First-principles data

crystal	symmetry	case	theory	remark	result
barytocalcite CaBaC2O6 (010)	-	7.8 Å thin film	r2SCAN meta-GGA	-	average nearest-neighbor distance 1.520 Å; slab thickness between the outermost nuclei 6.864 Å; minimum atomic pair distance r_min 1.273 Å
Cu9Ca2Sr (100)	C2/m	4.2 Å thin film	HSE06 hybrid DFT	doubtful: the k-mesh, or the interpolation on it, may be too coarse	density of states N(E) averaged over approximately EF ± 0.2 eV 0.248 states/eV per atom
MgC2	P42/mnm	Sn substituting for Mg, 1 in 8	WC	doubtful: it includes the strain energy of another functional's geometry	ΔE_sub 4.0 eV
NaIBr2	P6_3/mmc	-	r2SCAN meta-GGA	-	unit cell dimension a 4.561 Å; lattice constant c 16.60 Å
cryolite-type sodium hexafluoronickelate(III)	-	-	DFT-LDA	-	theoretical E_gap (HOMO-LUMO) 0.293 eV
Al3IrCa3Si2 (10-10)	P-62m	17.8 Å thin film	PET-OMAD-S (machine-learned potential)	-	surface energy per unit area 1.1 J m⁻²
Mg2NaRbP2	P4mm	-	PBEsol+D3	doubtful: it includes the strain energy of another functional's geometry	formation energy -0.7 eV atom⁻¹
Al2BaS2Se2	Cccm	neutral Li interstitial defect, 42-atom supercell, elemental reference states	PBEsol+D3(BJ)	doubtful: it includes the strain energy of another functional's geometry	E_form 0.5 eV
Ni4Ti5P4	P-1	Co on the Ni site, 1-in-8 replacement	BEEF-vdW	doubtful: it includes the strain energy of another functional's geometry	ΔE_sub 0.2 eV
Ni5Mo	F-43m	W on the Mo site, 1-in-4 replacement	r2SCAN meta-GGA	-	density of states N(E) averaged over approximately EF ± 0.4 eV 0.911 states/eV per atom
CuNiSr2P2	P-6m2	-	PET-OMat-S (machine-learned potential)	-	G_Hill 44.46 GPa; polycrystalline Young's modulus (Hill) 109.7 GPa; elastic modulus C11 148.3 GPa; elastic modulus C12 43.75 GPa; elastic modulus C13 34.78 GPa; elastic modulus C33 104.9 GPa
A15 PdV3	Pm-3n	Nb on the vanadium site, 1-in-24 replacement	GGA-PBEsol	-	density of states N(E) averaged over approximately EF ± 0.4 eV 1.329 states/eV per atom